DFT results

Ba4Sr4Si3Ge (space group P-43m); HSE06; formation enthalpy: -0.4 eV per atom
TiNb2Mo3 (space group Amm2), (110)-oriented surface, 7.8-Å-thick slab; r2SCAN+SOC; density of states within about 0.2 eV of the Fermi energy: 1.134 states/eV per atom
SnGe2SeTe2 (space group Cm), (010) surface, 4.2 Å film; HSE03; electron affinity: 3.8 eV
ZnMoF6, Nb dopant on a Mo site in a sheet, substituted fraction x = 1/4; HSE06; electron affinity: 5.9 eV
In5AlAs3Sb3 (space group Pm), Pb dopant on an In site (site 4 of 5), substituted fraction x = 1/10; HSE06; calculated highest occupied to lowest unoccupied eigenvalue gap: 0.000 eV
ZrMoO5 (space group C2/c); PBEsol (remark: doubtful: it relaxed to a cell whose proportions differ from the given one's by over 8%); Hill-averaged shear modulus GH: 20.75 GPa; Young's modulus E in the Hill approximation: 52.28 GPa; νH: 0.260
V2CuGa (space group P2_1/m), (010)-oriented surface, 9.4-Å-thick slab; vdW-DF2; work function Φ: 4.3 eV
Ti3VFe4 (space group P4/mmm), (110) surface, 4.1 Å film; PBEsol (remark: doubtful); magnetic moment: 0.1 μ_B/atom
Mg2Pd4In3 (space group P-3m1); HSE06; density of states within about 0.4 eV of the Fermi energy: 0.307 states/eV per atom
AuCu2Sn4, (0001) thin film, ca. 9 Å thick, in the ordered crystal's own setting, outermost Sn sites occupied by Pb; HSE06; work function Φ: 3.9 eV
Sr2Ni2As2N (space group C2/m), (010) surface, 4.0 Å film; r2SCAN; density of states within about 0.2 eV of the Fermi energy: 0.567 states/eV per atom
Ti4NbAl11 (space group P4mm), neutral vacant Al site (site 4 of 7), supercell size: 64 atoms; HSE06; density of states within about 0.4 eV of the Fermi energy: 0.347 states/eV per atom
ScMnRh2 (space group Fm-3m), (110) surface, 4.4 Å film; HSE06; calculated Eg: 0.0 eV
Y2Ir6Al3B (space group P-6m2); PET-OMat-S (machine-learned potential) (remark: doubtful: the cell and its end members may not have kept one structure); ΔE_mix vs. P6/mmm YIr3B2 and P6/mmm YIr3Al2: 66.89 meV atom⁻¹
Mg6GaSn (space group P4/mmm); LDA; density of states within about 0.4 eV of the Fermi energy: 0.369 states/eV per atom
LaPdGe2Si (space group I4mm), (100)-oriented surface, 11.1-Å-thick slab; r2SCAN+D3(BJ)-ATM; specific surface energy: 1.1 J/m^2